Computed values

1. Sn₂Cd₂RbCs₃ [Pm]: r2SCAN number of electrons in occupied 5p states per Cs atom 6.0, occupied Cs 5p band center relative to the valence band maximum -10.14 eV, number of electrons in occupied 4p states per Rb atom 6.0, occupied Rb 4p band center relative to the valence band maximum -12.79 eV, number of electrons in occupied 4d states per Cd atom 10, occupied Cd 4d band center relative to the valence band maximum -8.81 eV
2. Sn₃Ni₁₂Nb [P4/mmm]: r2SCAN number of electrons in occupied 5p states per Sn atom 3.0, occupied Sn 5p band centre relative to EF -4.74 eV
3. Au₂RbCsSe₂ [Amm2]: r2SCAN+rVV10 number of electrons in occupied 5p states per Cs atom 6.0, occupied Cs 5p band center relative to the valence band maximum -8.55 eV, number of electrons in occupied 4p states per Rb atom 6.0, occupied Rb 4p band center relative to the valence band maximum -11.33 eV, number of electrons in occupied 5d states per Au atom 9.6, occupied Au 5d band center relative to the valence band maximum -3.40 eV
4. C₁₀H₁₃BiCl₂O₂ [P-1]: r2SCAN+rVV10 number of electrons in occupied 1s states per H atom 0.7, occupied H 1s band center relative to the valence band maximum -5.41 eV, number of electrons in occupied 2p states per C atom 2.9, occupied C 2p band center relative to the valence band maximum -4.72 eV, number of electrons in occupied 6s states per Bi atom 1.9, occupied Bi 6s band center relative to the valence band maximum -8.82 eV
5. ZrTlFr₂OF₅ [I4mm]: r2SCAN number of electrons in occupied 6s states per Tl atom 1.9, occupied Tl 6s band center relative to the valence band maximum -2.65 eV, number of electrons in occupied 6p states per Tl atom 0.5, occupied Tl 6p band center relative to the valence band maximum -3.74 eV, number of electrons in occupied 4d states per Zr atom 1.7, occupied Zr 4d band center relative to the valence band maximum -3.60 eV
6. Nb2NiTe5 [Cmcm]: r2SCAN+rVV10 number of electrons in occupied 5p states per Te atom 4.2, occupied Te 5p band centre relative to EF -3.05 eV
7. InRhSc [P-62m]: r2SCAN number of electrons in occupied 3d states per Sc atom 1.8, occupied Sc 3d band centre relative to EF -1.90 eV, number of electrons in occupied 4d states per Rh atom 8.4, occupied Rh 4d band centre relative to EF -2.31 eV, number of electrons in occupied 5s states per In atom 1.2, occupied In 5s band centre relative to EF -6.06 eV
8. Cu₃Pd₉B₅ [P-62m]: r2SCAN number of electrons in occupied 4d states per Pd atom 9.1, occupied Pd 4d band centre relative to EF -3.93 eV, number of electrons in occupied 3d states per Cu atom 9.8, occupied Cu 3d band centre relative to EF -2.29 eV, number of electrons in occupied 2p states per B atom 2.4, occupied B 2p band centre relative to EF -4.62 eV
9. Y₄La₇Ca [P-1]: r2SCAN number of electrons in occupied 5d states per La atom 2.4, occupied La 5d band centre relative to EF -0.94 eV, number of electrons in occupied 4f states per La atom 0.1, occupied La 4f band centre relative to EF -0.62 eV, number of electrons in occupied 4d states per Y atom 1.8, occupied Y 4d band centre relative to EF -0.85 eV
10. La3Ga2AlO9 [P-3m1]: r2SCAN number of electrons in occupied 4p states per Ga atom 0.7, occupied Ga 4p band center relative to the valence band maximum -3.84 eV, number of electrons in occupied 3p states per Al atom 0.6, occupied Al 3p band center relative to the valence band maximum -3.71 eV, number of electrons in occupied 2p states per O atom 4.9, occupied O 2p band center relative to the valence band maximum -1.99 eV
11. YSbO4 [C2/c]: r2SCAN number of electrons in occupied 2p states per O atom 5.0, occupied O 2p band center relative to the valence band maximum -2.19 eV
12. CuPt₈Ni₂ [C2/m]: r2SCAN number of electrons in occupied 3d states per Ni atom 8.7, occupied Ni 3d band centre relative to EF -2.25 eV, number of electrons in occupied 5d states per Pt atom 9.0, occupied Pt 5d band centre relative to EF -3.49 eV, number of electrons in occupied 3d states per Cu atom 9.7, occupied Cu 3d band centre relative to EF -2.32 eV
13. MoTiP [P-62m]: r2SCAN number of electrons in occupied 3d states per Ti atom 2.9, occupied Ti 3d band centre relative to EF -2.15 eV, number of electrons in occupied 4d states per Mo atom 5.6, occupied Mo 4d band centre relative to EF -2.46 eV, number of electrons in occupied 3p states per P atom 3.6, occupied P 3p band centre relative to EF -4.74 eV
14. CrAg₂CaF₈ [P2/m]: r2SCAN+U number of electrons in occupied 4d states per Ag atom 9.6, occupied Ag 4d band center relative to the valence band maximum -1.84 eV, number of electrons in occupied 3d states per Cr atom 3.8, occupied Cr 3d band center relative to the valence band maximum -2.50 eV, number of electrons in occupied 2p states per F atom 5.7, occupied F 2p band center relative to the valence band maximum -4.05 eV
15. Y₄PSe₃ [I4/mmm]: r2SCAN number of electrons in occupied 4d states per Y atom 2.1, number of electrons in occupied 3p states per P atom 4.0, occupied P 3p band centre relative to EF -3.56 eV, number of electrons in occupied 4p states per Se atom 4.6, occupied Se 4p band centre relative to EF -5.18 eV
16. W₆VNb [Cmmm]: r2SCAN number of electrons in occupied 4d states per Nb atom 4.3, occupied Nb 4d band centre relative to EF -2.57 eV, number of electrons in occupied 3d states per V atom 3.9, occupied V 3d band centre relative to EF -1.76 eV, number of electrons in occupied 5d states per W atom 4.9, occupied W 5d band centre relative to EF -2.67 eV
17. GaZn₂Rh₃ [P4/mmm]: r2SCAN number of electrons in occupied 4p states per Ga atom 2.2, occupied Ga 4p band centre relative to EF -4.13 eV
18. C₁₃H₁₉N₅O₃ [P-1]: r2SCAN+rVV10 number of electrons in occupied 2p states per C atom 2.6, occupied C 2p band center relative to the valence band maximum -4.78 eV, number of electrons in occupied 1s states per H atom 0.7, occupied H 1s band center relative to the valence band maximum -4.93 eV, number of electrons in occupied 2p states per O atom 4.7, occupied O 2p band center relative to the valence band maximum -2.54 eV
19. PtRh₂NiFe [P2₁/m]: r2SCAN number of electrons in occupied 3d states per Fe atom 6.5, occupied Fe 3d band centre relative to EF -3.64 eV, number of electrons in occupied 3d states per Ni atom 8.7, occupied Ni 3d band centre relative to EF -2.15 eV, number of electrons in occupied 4d states per Rh atom 8.3, occupied Rh 4d band centre relative to EF -2.84 eV
20. PbRuP₂O₈ [C2/m]: r2SCAN number of electrons in occupied 6s states per Pb atom 1.9, occupied Pb 6s band center relative to the valence band maximum -6.21 eV, number of electrons in occupied 6p states per Pb atom 0.7, occupied Pb 6p band center relative to the valence band maximum -4.78 eV, number of electrons in occupied 4d states per Ru atom 5.9, occupied Ru 4d band center relative to the valence band maximum -3.68 eV
21. Al₄PdFe₃ [P2/m]: r2SCAN number of electrons in occupied 3d states per Fe atom 6.9, occupied Fe 3d band centre relative to EF -2.46 eV, number of electrons in occupied 4d states per Pd atom 9.4, occupied Pd 4d band centre relative to EF -4.53 eV, number of electrons in occupied 3p states per Al atom 2.4, occupied Al 3p band centre relative to EF -4.21 eV
22. Ga₄Pd₅Y₂ [Fmmm]: r2SCAN number of electrons in occupied 4d states per Y atom 1.8, occupied Y 4d band centre relative to EF -2.65 eV, number of electrons in occupied 4d states per Pd atom 9.2, occupied Pd 4d band centre relative to EF -3.69 eV, number of electrons in occupied 4s states per Ga atom 1.2, occupied Ga 4s band centre relative to EF -7.03 eV
23. In₂YLa [Fm-3m]: r2SCAN number of electrons in occupied 5s states per In atom 1.2, occupied In 5s band centre relative to EF -5.58 eV, number of electrons in occupied 5p states per In atom 2.1, occupied In 5p band centre relative to EF -1.80 eV
24. Ti₅Sr₄BaO₁₅ [P4/mmm]: r2SCAN number of electrons in occupied 5p states per Ba atom 5.9, occupied Ba 5p band center relative to the valence band maximum -10.13 eV, number of electrons in occupied 3d states per Ti atom 2.0, occupied Ti 3d band center relative to the valence band maximum -3.32 eV, number of electrons in occupied 2p states per O atom 5.1, occupied O 2p band center relative to the valence band maximum -2.25 eV
25. WTaB₂ [Amm2]: r2SCAN number of electrons in occupied 5d states per Ta atom 4.0, occupied Ta 5d band centre relative to EF -4.12 eV, number of electrons in occupied 5d states per W atom 4.9, occupied W 5d band centre relative to EF -4.03 eV, number of electrons in occupied 2p states per B atom 2.5, occupied B 2p band centre relative to EF -5.69 eV
26. BaPt2S3 [P41212]: r2SCAN number of electrons in occupied 5p states per Ba atom 6.0, occupied Ba 5p band center relative to the valence band maximum -13.18 eV, number of electrons in occupied 5d states per Pt atom 8.7, occupied Pt 5d band center relative to the valence band maximum -3.02 eV, number of electrons in occupied 3p states per S atom 4.7, occupied S 3p band center relative to the valence band maximum -3.59 eV
27. MgSr₃SiN₄ [Pnna]: r2SCAN number of electrons in occupied 3p states per Si atom 1.1, occupied Si 3p band center relative to the valence band maximum -3.41 eV, number of electrons in occupied 2p states per N atom 4.7, occupied N 2p band center relative to the valence band maximum -1.82 eV
28. CuSrSbTe₃ [P2₁/m]: r2SCAN+rVV10 number of electrons in occupied 3d states per Cu atom 9.9, occupied Cu 3d band center relative to the valence band maximum -2.34 eV, number of electrons in occupied 5s states per Sb atom 2.0, occupied Sb 5s band center relative to the valence band maximum -9.10 eV, number of electrons in occupied 5p states per Sb atom 2.6, number of electrons in occupied 5s states per Te atom 1.8
29. CeTl₄Te₄ [C2/m]: r2SCAN+rVV10 number of electrons in occupied 6s states per Tl atom 1.8, occupied Tl 6s band center relative to the valence band maximum -4.85 eV, number of electrons in occupied 6p states per Tl atom 1.2, number of electrons in occupied 5d states per Ce atom 2.1, number of electrons in occupied 4f states per Ce atom 1.1, occupied Ce 4f band center relative to the valence band maximum -0.76 eV
30. MnCu₂Rb₂Cl₆ [C2/m]: r2SCAN+U+rVV10 number of electrons in occupied 4p states per Rb atom 6.0, occupied Rb 4p band center relative to the valence band maximum -10.63 eV, number of electrons in occupied 3d states per Cu atom 9.8, occupied Cu 3d band center relative to the valence band maximum -0.94 eV, number of electrons in occupied 3d states per Mn atom 5.2, occupied Mn 3d band center relative to the valence band maximum -3.96 eV
31. Bi₇Sb [Cm]: r2SCAN+rVV10 number of electrons in occupied 6s states per Bi atom 1.9, occupied Bi 6s band centre relative to EF -10.91 eV, number of electrons in occupied 6p states per Bi atom 3.1, occupied Bi 6p band centre relative to EF -2.68 eV, number of electrons in occupied 5s states per Sb atom 1.8, occupied Sb 5s band centre relative to EF -9.08 eV
32. Ga₃Zn₈Sr₃ [C2/m]: r2SCAN number of electrons in occupied 3d states per Zn atom 10, occupied Zn 3d band centre relative to EF -7.50 eV, number of electrons in occupied 4s states per Ga atom 1.6, occupied Ga 4s band centre relative to EF -6.20 eV, number of electrons in occupied 4p states per Ga atom 3.4, occupied Ga 4p band centre relative to EF -2.23 eV